Computed values

formula  space group  system  functional  remark  result
gaseous NCl2⁺  -  singlet, cation of: nitrogen dichloride  ωB97X-D3(BJ)  -  Hirshfeld charge on the N atom 0.11 e; Hirshfeld charge on each Cl atom 0.44 e
gas-phase abstraction Ru(EtCp)(dmpd) + H → Ru(CH3C(CH2)CHC(CH2)CH2)(EtCp) + H2  -  dmpd: 2,4-dimethylpentadienyl  PBE0-D3(BJ)//ωB97X-D3(BJ)  the same calculation in ωB97M-V missed its lab check on activation energies  activation enthalpy at 298 K (from separated reactants, doublet path) 12.9 kJ/mol
amorphous Si3N4 with 4.3 F and 4.3 NH per nm²  -  inhibitor layer of (dimethylamino)trimethylsilane (bound by SiMe3(NMe2) → SiC3H9* + C2H6N*, opening a bond of the surface), 1.16 nm² cell  rev-vdW-DF2//r²SCAN+rVV10  r2SCAN+rVV10 missed its lab check on layers' densities and losses; another form might fill its gaps; one patch of a glass that a learned potential made; the slab has a lower form; this layer may not form  reaction energy per added molecule (from 0 to 0.9 per nm²) -0.73 eV; reaction energy per added molecule (from 0.9 to 1.7 per nm²) 1.30 eV
transition state of the gas-phase protolysis MnCp2 + N2H4 → Mn(NH2NH)Cp + CpH  -  sextet path  ωB97X-D3(BJ)  -  H-C distance (forming bond) 1.26 Å; H-C Mayer bond order (forming bond) 0.65
polar orthorhombic (Pca21) HfO2 with Y on 6.25% of the cation sites and compensating vacancies on 1.56% of the O sites  -  (001) film at -2% biaxial strain, one quasi-random Hf30Y2O63 cell, single domain, axis 1 the long one and 3 along the polarization as counted from fluorite  LDA  not checked against measurements  elastic constant C11 460 GPa; elastic constant C22 407 GPa; elastic constant C33 428 GPa; elastic constant C23 156 GPa; elastic constant C13 158 GPa; elastic constant C12 212 GPa
Al(CH3)I2* → AlI2* + CH3* on Al-terminated θ-CuAl2(001)  -  -  rev-vdW-DF2  -  Al-C distance in the transition state (breaking bond) 2.59 Å; magnitude of the transition state's imaginary frequency (rigid slab) 106 cm-1; net Bader charge on the adsorbate in the transition state -0.73 e; zero-point correction to the forward barrier -0.02 eV
α-quartz SiO2  P3221, No. 154  C interstitial, charge +1, spin 1/2, about C1 symmetry, nucleus: O with 1 C at 1.17 Å, part of the defect and with the most spin  HSE06  a lower, rearranged state exists  net p spin on the atom (in its PAW sphere) 0.387 electrons
clean GaN(0001) with a 2×2 Ga-adatom reconstruction  -  neutral P atom on N's site, slab model with a 1.05 nm² lateral cell  r²SCAN+rVV10  includes a rearrangement of the surface  mean length of the P atom's bonds to the host (in the fourth atomic layer) 2.34 Å
AlIr  Pm-3m, No. 221  freestanding 0.64 nm (110) film, 3 atomic layers thick, top surface covered by an ordered oxygen overlayer at 7.9 atoms nm⁻², T = 300 K, current ∥ [001]  r2SCAN  not checked against measurements  ballistic conductance per width 7.32 G₀/nm; ballistic conductance per cross-sectional area 0.893 ×10¹⁵ S/m²; ratio to the bulk's ballistic conductance per area 2.77; ratio to the bulk's conductivity (at the same constant relaxation time) 2.36; ratio to the clean film's ballistic conductance (along the same crystal direction) 0.835
the gas-phase dissociative electron attachment e⁻ + NiOF → NiF + O⁻  -  -  B2GP-PLYP-D3(BJ)//ωB97X-D3(BJ)  not checked against measurements  thermochemical threshold energy at 0 K 2.56 eV
gaseous InCl2(Me-amd)⁻  -  doublet, anion of: dichloro(N,N'-dimethylacetamidinato)indium  ωB97X-D3(BJ)  -  highest Hirshfeld spin population on one Cl atom 0.12; Hirshfeld spin population on the N,N'-dimethylacetamidinato ligand 0.13
hydroxylated (0001) surface of hexagonal La2O3 with 10.0 OH groups per nm²  -  reaction O-H* + AlMe2Cl → O-AlMeCl* + CH4 (first ligand exchange), slab model with a 1.20 nm² lateral cell  HSE06-D3(BJ)//r²SCAN+rVV10  r2SCAN+rVV10 missed its lab check on barriers; a higher saddle may lie on the way; a lower path may exist  activation barrier (from the adsorbed state) 0.94 eV; transition-state energy (relative to the separated reactants) -2.08 eV; reverse barrier (from the adsorbed products) 2.01 eV
gas-phase reaction [Ag(OMe)]2 → 2 Ag(OMe)  -  -  r²SCAN-D4//PBE0-D3(BJ)  not checked against measurements  dissociation enthalpy at 298 K 164.8 kJ/mol
Si-terminated MoSi2(10-11) slab (hexagonal bulk structure) with SiH3Br adsorbed  -  -  RPBE//rev-vdW-DF2  the same calculation in rev-vdW-DF2 missed its lab check  adsorption energy (negative if bound) 0.16 eV; formation energy (against SiH4(g), HBr(g) and H2(g)) -0.52 eV
amorphous Al2O3 bearing 7.2 OH groups per square nanometer  -  W atom (in C12H31N4W; bonded to 4 N, and to O of the surface) of reacted W(NtBu)2(NMe2)2 (turned into C12H31N4W (with H from the slab, on O)), coverage 0.45 × 10¹⁴ cm⁻²  r²SCAN on r²SCAN+rVV10 geometries  one small patch, and a learned potential made the glass; the surface is metastable, as it has a lower form; other products may be lower  Bader charge of W (ground state) 2.45 e; Bader charge of W (with the core hole, counting its charge) 2.21 e; adsorbate's gain of Bader electrons with the core hole (which overstates the charge transfer) 0.15
Si  -  substitutional Zn next to an O interstitial, charge state -1, total spin 1/2, point group approx. Cs  PBEsol on HSE06 geometries  -  net spin on all the O atoms 0.03 electrons; net spin on all the Si atoms 0.85 electrons; net spin on all the Zn atoms 0.11 electrons
α-GeTe  -  Gd on the Ge site, at the chemical-potential limit giving the lowest formation energy, Δμ(Gd) = -4.21 eV, Δμ(Ge) = 0 eV (elemental references)  r²SCAN+rVV10 with HSE06 band edges + a hydrogenic model with r²SCAN's band mass  the guest's 4f shell is frozen; not checked against measurements  formation energy with Fermi level at valence band top (charge 0) 1.58 eV
amorphous InGaZnO_x (In/Ga/Zn molar ratio 2/1/1)  -  metal with a share of the trapped electrons at an O vacancy holding one H (charge -1; with two electrons trapped on metals)  r²SCAN ΔSCF  not checked against measurements; a learned potential made the glass; without the cell's charged background, about 0.2 eV higher per unit of positive charge; most sites may ionize in a larger cell; some sites aren't minima in HSE06; some sites include a lasting rearrangement of the glass; most sites are probably less stable than at charge +1  core-level In 3d binding-energy shift (relative to its element's mean in the defect-free film, mean over 17 sites where that is In) -0.46 eV; core-level In 3d binding-energy shift (relative to its element's mean in the defect-free film, lowest of 17 sites where that is In) -0.81 eV; core-level In 3d binding-energy shift (relative to its element's mean in the defect-free film, highest of 17 sites where that is In) -0.14 eV; core-level In 3d binding-energy shift (relative to its element's mean in the defect-free film, mean over the 4 sites where it's bonded to 3 O) -0.51 eV; core-level In 3d binding-energy shift (relative to its element's mean in the defect-free film, mean over the 10 sites where it's bonded to 4 O) -0.40 eV
dissociation of Al(CH3CH(CH2)CH3)I2* into Al(CH3CH(CH2)CH3)I* and I* on Al-terminated Al3Ti(110)  -  -  rev-vdW-DF2  this method missed its lab check  energy of the transition state relative to the gas-phase reactant -2.10 eV
MoP  P-6m2, No. 187  freestanding 1.11 nm (0001) film, 7 atomic layers thick, Mo-terminated top and bottom, top side covered with 5.5 ordered N adatoms per nm², current in the [11-20] direction at 300 K  PBEsol on rescaled r²SCAN geometries  not checked against measurements  ballistic conductance per width 6.84 G₀/nm; ballistic conductance per cross-sectional area 0.479 ×10¹⁵ S/m²; ratio to the bulk's ballistic conductance per area 0.763; ratio to the bulk's conductivity (at the same constant relaxation time) 0.316; ratio to the clean film's ballistic conductance (along the same crystal direction) 0.703
OH⁻ formation from GeCl2(OH)2 by gas-phase DEA with loss of neutral GeCl2(OH)  -  -  ωB97M-V//ωB97X-D3(BJ)  not checked against measurements  thermochemical threshold energy at 0 K 2.50 eV
isolated Si⁰–Ca⁰ atom pair  -  lowest state found, E(AB) − E(A) − E(B)  scalar-relativistic PBE0  not checked against measurements  interaction energy (1 Å apart) 80.42 eV; interaction energy (1.1 Å apart) 51.89 eV; interaction energy (1.2 Å apart) 33.64 eV; interaction energy (1.3 Å apart) 22.08 eV; interaction energy (1.4 Å apart) 14.72 eV; interaction energy (1.5 Å apart) 9.966 eV
AlSc  Pm-3m, No. 221  Sc vacancy defect  PBEsol  the same calculation in r2SCAN missed its lab check on diffusion in compounds  migration barrier 1.60 eV; activation energy of diffusion, formation plus migration (stoichiometric crystal at 300 °C) 2.37 eV
amorphous InGaZnO_x (In/Ga/Zn molar ratio 2/1/2)  -  Zn atom (bonded to 4 O; 4.00 Å from the defect) at an O vacancy (charge +2; the missing O was bonded to 2 In and 1 Zn; nearest metals In at 2.1 Å, In at 2.4 Å, Zn at 2.7 Å, Ga at 3.1 Å and Zn at 3.4 Å)  r2SCAN  not checked against measurements; a learned potential made the glass; without the cell's charged background, about 0.2 eV higher per unit of positive charge; with the core hole its sign may differ  initial-state Zn 1s binding-energy shift (relative to its element's mean in the defect-free film) 0.33 eV; initial-state Zn 1s binding-energy shift (relative to the same atom without the defect) 0.22 eV
In-Ga-O in the amorphous phase (In:Ga at. ratio 1:5)  -  O atom (bonded to 3 Ga; 3.98 Å from the defect) at interstitial H (charge -1; as a hydroxyl; nearest metals Ga at 2.4 Å, Ga at 2.7 Å, In at 2.7 Å, Ga at 2.9 Å and Ga at 3.6 Å)  r2SCAN  not checked against measurements; a learned potential made the glass; metals trap two of the electrons, and in HSE06 such forms are almost never as stable as charge +1; includes a lasting rearrangement of the glass; without the cell's charged background, about 0.2 eV higher per unit of positive charge; with the core hole its sign may differ  initial-state O 1s binding-energy shift (relative to its element's mean in the defect-free film) -0.08 eV; initial-state O 1s binding-energy shift (relative to the same atom without the defect) -0.06 eV
Al(110) surface carrying 6.7 adsorbed oxygen atoms per nm², with no termination before adsorption  -  periodic surface cell, 0.90 nm² in area  r²SCAN+rVV10  a rebuilt layer, which a real surface needn't reach  number of broken back bonds in the cell 18
one sodium atom on an unsupported, defect-free hexagonal bilayer of SiO2  -  -  rev-vdW-DF2 on r²SCAN+rVV10 geometries  the same calculation in r2SCAN+rVV10 missed its lab check  binding energy (at its deepest site, against the free atom, positive if bound) 0.33 eV; energy relative to the free atom (at the transition state for passing through) 0.42 eV
Au2YSi2  I4/mmm, No. 139  cell and coordinates from the r²SCAN meta-GGA  r²SCAN + SOC  -  mean Fermi velocity 8.53 ×10⁵ m/s
pristine Rh(111)  -  C atom (bonded to 3 C and Ru; C-C 1.45 to 1.51 Å, C-Ru 2.29 Å) of intact adsorbed Ru(EtCp)2, coverage 1.01 × 10¹⁴ cm⁻²  PBEsol ΔSCF on r²SCAN+rVV10 geometries  its lab check passed, but had no case like this; partly dissociated, with a bond stretched by over 18%  core-level C 1s binding energy (from the Fermi level, calibrated to one measured line) 284.13 eV
gaseous GeEt3Cl⁻  -  doublet, anion of: chlorotriethylgermane  ωB97X-D3(BJ)  the ion is at best metastable  Hirshfeld charge on the Ge atom 0.22 e; least positive Hirshfeld charge on one ethyl ligand -0.23 e; most positive Hirshfeld charge on one ethyl ligand -0.22 e; Hirshfeld charge on the Cl atom -0.54 e; Hirshfeld spin population on the Ge atom 0.56; lowest Hirshfeld spin population on one ethyl ligand 0.05
underdense amorphous InGaZnO4 of density 5.24 g/cm³  -  nearest metal to an H on metal at an O vacancy holding one H (charge +1)  LAK on r²SCAN geometries  such values missed their lab check, which had only other elements; a learned potential made the glass; some sites include a lasting rearrangement of the glass  size of the quadrupole coupling C_Q of ¹¹⁵In (mean over 4 sites where that is In) 249 MHz; size of the quadrupole coupling C_Q of ¹¹⁵In (lowest of 4 sites where that is In) 203 MHz; size of the quadrupole coupling C_Q of ¹¹⁵In (highest of 4 sites where that is In) 312 MHz; scatter (1σ) of the size of the quadrupole coupling C_Q of ¹¹⁵In (over 4 sites where that is In) 48 MHz
Ga-Zn-O in the amorphous phase (Ga:Zn at. ratio 1:2)  -  Zn atom (with a share of the trapped electrons; neighbours O at 2.01, 2.04 and 2.08 Å; nearest metal Zn at 2.50 Å; 1.87 Å from the defect) at an O vacancy holding one H (charge -1; as H on metal; the missing O was bonded to 4 Zn; nearest metals Zn at 1.6 Å, Zn at 1.8 Å, Zn at 1.9 Å, Zn at 2.1 Å and Zn at 2.9 Å)  r2SCAN  such values missed their lab check; a learned potential made the glass; it may ionize in a larger cell; metals trap two of the electrons, and in HSE06 such forms are almost never as stable as charge +1  quadrupole coupling C_Q of ⁶⁷Zn -16.5 MHz; field-gradient asymmetry η 0.87